Calculated properties

N12 run on CaScCu2Ga2 in P-3m1 (remark: without LO-TO splitting) finished: highest phonon wavenumber at q = 0 (without LO–TO splitting) = 243 cm^-1
rVV10 run on ZrTaSnS6 in P3m1, 3 GPa (remark: without LO-TO splitting) finished: highest phonon wavenumber at q = 0 (without LO–TO splitting) = 364 cm^-1
r2SCAN meta-GGA run on Sn2Ge5C in Cmm2, +1.6% biaxial (100) strain at constant perpendicular cell length (remark: without LO-TO splitting) finished: highest phonon wavenumber at q = 0 (without LO–TO splitting) = 469 cm^-1
rVV10 run on C2H3AgClN in P21/m, 1.5 GPa (remark: without LO-TO splitting) finished: highest phonon wavenumber at q = 0 (without LO–TO splitting) = 3029 cm^-1
PET-OMat-S (machine-learned potential) run on InAlS2 in C2/c (remark: without LO-TO splitting) finished: highest phonon wavenumber at q = 0 (without LO–TO splitting) = 488 cm^-1
r2SCAN meta-GGA run on cubic perovskite BaMoO3 in Pm-3m, -3% uniaxial strain along [111], other dimensions held (remark: without LO-TO splitting) finished: highest phonon wavenumber at q = 0 (without LO–TO splitting) = 583 cm^-1
PET-OMat-S (machine-learned potential) run on In2Al2N3As in Cmm2, 4.5 GPa (remark: without LO-TO splitting) finished: highest phonon wavenumber at q = 0 (without LO–TO splitting) = 623 cm^-1
HSE06 hybrid DFT run on TaRh2 in Cmcm, -3.6% biaxial strain in the (010) plane (remark: without LO-TO splitting) finished: highest phonon wavenumber at q = 0 (without LO–TO splitting) = 266 cm^-1
PET-OMat-S (machine-learned potential) run on ScIn2AlN4 in C2/m (remark: without LO-TO splitting) finished: highest phonon wavenumber at q = 0 (without LO–TO splitting) = 595 cm^-1
rVV10 run on Sb2AsS2 in C2/m (remark: without LO-TO splitting) finished: highest phonon wavenumber at q = 0 (without LO–TO splitting) = 297 cm^-1
HSE06+D3 run on AsSI in P21/m, keeping the AsSBr lattice (remark: without LO-TO splitting) finished: highest phonon wavenumber at q = 0 (without LO–TO splitting) = 360 cm^-1
r2SCAN meta-GGA run on InAl2BN4 in P-42m (remark: without LO-TO splitting) finished: highest phonon wavenumber at q = 0 (without LO–TO splitting) = 760 cm^-1